Calculated properties

With Boltzmann equation in PET-MAD, on a structure that the potential relaxed and DFT didn't, we obtain for orthorhombic K2CdZnP2 in Pmma, orthorhombic (temperature: 300) a direction-averaged lattice thermal conductivity at room temperature from the phonon BTE with a machine-learning interatomic potential of 3.54 W/m·K, a lattice thermal conductivity along the most conductive direction at room temperature from the Boltzmann transport equation with a machine-learned potential of 4.84 W/m·K, a κL along the lowest-κ direction at room temperature (MLIP, BTE) of 1.59 W/m·K, a highest-to-lowest directional ratio of lattice thermal conductivity κl at room temperature obtained by solving the BTE with a machine learning potential (MLP) of 3.04, a MLIP-BTE average κ_lat at room temperature with no isotope scattering of 3.66 W/m·K and a mean ratio of phonon linewidth to phonon frequency at room temperature from the Boltzmann equation with MLIP force constants of 1.12 %.

Calculations on monoclinic Ga3O4 in P2/m, monoclinic (temperature: 300) with Boltzmann equation in PET-MAD, on a structure that the potential relaxed and DFT didn't yield a direction-averaged lattice thermal conductivity at room temperature from the phonon BTE with a machine-learning interatomic potential of 7.80 W/m·K, a lattice thermal conductivity along the most conductive direction at room temperature from the Boltzmann transport equation with a machine-learned potential of 10.83 W/m·K, a κL along the lowest-κ direction at room temperature (MLIP, BTE) of 4.09 W/m·K, a highest-to-lowest directional ratio of lattice thermal conductivity κl at room temperature obtained by solving the BTE with a machine learning potential (MLP) of 2.65, a MLIP-BTE average κ_lat at room temperature with no isotope scattering of 7.84 W/m·K and a mean ratio of phonon linewidth to phonon frequency at room temperature from the Boltzmann equation with MLIP force constants of 2.40 %.

With Boltzmann equation in PET-MAD, on a structure that the potential relaxed and DFT didn't, we obtain for triclinic La2Se3O9 in P-1, triclinic (temperature: 300) a direction-averaged lattice thermal conductivity at room temperature from the phonon BTE with a machine-learning interatomic potential of 1.27 W/m·K, a lattice thermal conductivity along the most conductive direction at room temperature from the Boltzmann transport equation with a machine-learned potential of 1.42 W/m·K, a κL along the lowest-κ direction at room temperature (MLIP, BTE) of 1.09 W/m·K, a highest-to-lowest directional ratio of lattice thermal conductivity κl at room temperature obtained by solving the BTE with a machine learning potential (MLP) of 1.30, a MLIP-BTE average κ_lat at room temperature with no isotope scattering of 1.28 W/m·K and a mean ratio of phonon linewidth to phonon frequency at room temperature from the Boltzmann equation with MLIP force constants of 3.70 %.

Calculations on trirutile-type magnesium bismuthate (temperature: 300, grain: 50) with Boltzmann equation in PET-MAD, on a structure that the potential relaxed and DFT didn't yield a direction-averaged lattice thermal conductivity at room temperature from the phonon BTE with a machine-learning interatomic potential of 13.19 W/m·K, a lattice thermal conductivity along the most conductive direction at room temperature from the Boltzmann transport equation with a machine-learned potential of 13.68 W/m·K, a κL along the lowest-κ direction at room temperature (MLIP, BTE) of 12.21 W/m·K, a highest-to-lowest directional ratio of lattice thermal conductivity κl at room temperature obtained by solving the BTE with a machine learning potential (MLP) of 1.12, a MLIP-BTE average κ_lat at room temperature with no isotope scattering of 13.23 W/m·K and a mean ratio of phonon linewidth to phonon frequency at room temperature from the Boltzmann equation with MLIP force constants of 1.27 %.

Calculations on rhombohedral gadolinium indate in R-3, rhombohedral (temperature: 300) with Boltzmann equation in PET-OMat, on a structure that the potential relaxed and DFT didn't yield a direction-averaged lattice thermal conductivity at room temperature from the phonon BTE with a machine-learning interatomic potential of 6.92 W/m·K, a lattice thermal conductivity along the most conductive direction at room temperature from the Boltzmann transport equation with a machine-learned potential of 7.14 W/m·K, a κL along the lowest-κ direction at room temperature (MLIP, BTE) of 6.47 W/m·K, a highest-to-lowest directional ratio of lattice thermal conductivity κl at room temperature obtained by solving the BTE with a machine learning potential (MLP) of 1.10, a MLIP-BTE average κ_lat at room temperature with no isotope scattering of 6.94 W/m·K and a mean ratio of phonon linewidth to phonon frequency at room temperature from the Boltzmann equation with MLIP force constants of 2.66 %.

With Boltzmann equation in PET-MAD, on a structure that the potential relaxed and DFT didn't, we obtain for LuAlB2O6 in R-3 (temperature: 300) a direction-averaged lattice thermal conductivity at room temperature from the phonon BTE with a machine-learning interatomic potential of 11.34 W/m·K, a lattice thermal conductivity along the most conductive direction at room temperature from the Boltzmann transport equation with a machine-learned potential of 11.60 W/m·K, a κL along the lowest-κ direction at room temperature (MLIP, BTE) of 11.21 W/m·K, a highest-to-lowest directional ratio of lattice thermal conductivity κl at room temperature obtained by solving the BTE with a machine learning potential (MLP) of 1.03, a MLIP-BTE average κ_lat at room temperature with no isotope scattering of 11.43 W/m·K and a mean ratio of phonon linewidth to phonon frequency at room temperature from the Boltzmann equation with MLIP force constants of 1.22 %.

With Boltzmann equation in PET-OMat, on a structure that the potential relaxed and DFT didn't, we obtain for monoclinic copper(II) tantalate in P2_1/c, monoclinic (temperature: 300) a direction-averaged lattice thermal conductivity at room temperature from the phonon BTE with a machine-learning interatomic potential of 3.44 W/m·K, a lattice thermal conductivity along the most conductive direction at room temperature from the Boltzmann transport equation with a machine-learned potential of 3.77 W/m·K, a κL along the lowest-κ direction at room temperature (MLIP, BTE) of 2.85 W/m·K, a highest-to-lowest directional ratio of lattice thermal conductivity κl at room temperature obtained by solving the BTE with a machine learning potential (MLP) of 1.32, a MLIP-BTE average κ_lat at room temperature with no isotope scattering of 3.45 W/m·K and a mean ratio of phonon linewidth to phonon frequency at room temperature from the Boltzmann equation with MLIP force constants of 3.87 %.

With Boltzmann equation in PET-MAD, on a structure that the potential relaxed and DFT didn't, we obtain for trigonal NaMgAlAs2 in P3m1, trigonal (temperature: 300) a direction-averaged lattice thermal conductivity at room temperature from the phonon BTE with a machine-learning interatomic potential of 3.76 W/m·K, a lattice thermal conductivity along the most conductive direction at room temperature from the Boltzmann transport equation with a machine-learned potential of 5.09 W/m·K, a κL along the lowest-κ direction at room temperature (MLIP, BTE) of 1.09 W/m·K, a highest-to-lowest directional ratio of lattice thermal conductivity κl at room temperature obtained by solving the BTE with a machine learning potential (MLP) of 4.68, a MLIP-BTE average κ_lat at room temperature with no isotope scattering of 3.77 W/m·K and a mean ratio of phonon linewidth to phonon frequency at room temperature from the Boltzmann equation with MLIP force constants of 1.97 %.

With Boltzmann equation in PET-MAD, on a structure that the potential relaxed and DFT didn't, we obtain for Na2CrO4 in Fd-3m (temperature: 300) a direction-averaged lattice thermal conductivity at room temperature from the phonon BTE with a machine-learning interatomic potential of 2.24 W/m·K, a lattice thermal conductivity along the most conductive direction at room temperature from the Boltzmann transport equation with a machine-learned potential of 2.24 W/m·K, a κL along the lowest-κ direction at room temperature (MLIP, BTE) of 2.24 W/m·K, a highest-to-lowest directional ratio of lattice thermal conductivity κl at room temperature obtained by solving the BTE with a machine learning potential (MLP) of 1.00, a MLIP-BTE average κ_lat at room temperature with no isotope scattering of 2.28 W/m·K and a mean ratio of phonon linewidth to phonon frequency at room temperature from the Boltzmann equation with MLIP force constants of 4.80 %.

With Boltzmann equation in PET-OMat, on a structure that the potential relaxed and DFT didn't, we obtain for orthorhombic Cu2Mn2S3 in Cmc2_1, orthorhombic (temperature: 300) a direction-averaged lattice thermal conductivity at room temperature from the phonon BTE with a machine-learning interatomic potential of 1.93 W/m·K, a lattice thermal conductivity along the most conductive direction at room temperature from the Boltzmann transport equation with a machine-learned potential of 2.24 W/m·K, a κL along the lowest-κ direction at room temperature (MLIP, BTE) of 1.36 W/m·K, a highest-to-lowest directional ratio of lattice thermal conductivity κl at room temperature obtained by solving the BTE with a machine learning potential (MLP) of 1.64, a MLIP-BTE average κ_lat at room temperature with no isotope scattering of 1.93 W/m·K and a mean ratio of phonon linewidth to phonon frequency at room temperature from the Boltzmann equation with MLIP force constants of 4.50 %.

Calculations on rhombohedral NaLuO2 in R-3m, rhombohedral (temperature: 300) with Boltzmann equation in PET-MAD, on a structure that the potential relaxed and DFT didn't yield a direction-averaged lattice thermal conductivity at room temperature from the phonon BTE with a machine-learning interatomic potential of 9.23 W/m·K, a lattice thermal conductivity along the most conductive direction at room temperature from the Boltzmann transport equation with a machine-learned potential of 11.75 W/m·K, a κL along the lowest-κ direction at room temperature (MLIP, BTE) of 4.19 W/m·K, a highest-to-lowest directional ratio of lattice thermal conductivity κl at room temperature obtained by solving the BTE with a machine learning potential (MLP) of 2.80, a MLIP-BTE average κ_lat at room temperature with no isotope scattering of 9.23 W/m·K and a mean ratio of phonon linewidth to phonon frequency at room temperature from the Boltzmann equation with MLIP force constants of 2.64 %.

Calculations on monoclinic Ag2CdNiO4 in P2/c, monoclinic (temperature: 300) with Boltzmann equation in PET-MAD, on a structure that the potential relaxed and DFT didn't yield a direction-averaged lattice thermal conductivity at room temperature from the phonon BTE with a machine-learning interatomic potential of 6.37 W/m·K, a lattice thermal conductivity along the most conductive direction at room temperature from the Boltzmann transport equation with a machine-learned potential of 11.07 W/m·K, a κL along the lowest-κ direction at room temperature (MLIP, BTE) of 3.51 W/m·K, a highest-to-lowest directional ratio of lattice thermal conductivity κl at room temperature obtained by solving the BTE with a machine learning potential (MLP) of 3.15, a MLIP-BTE average κ_lat at room temperature with no isotope scattering of 6.44 W/m·K and a mean ratio of phonon linewidth to phonon frequency at room temperature from the Boltzmann equation with MLIP force constants of 1.99 %.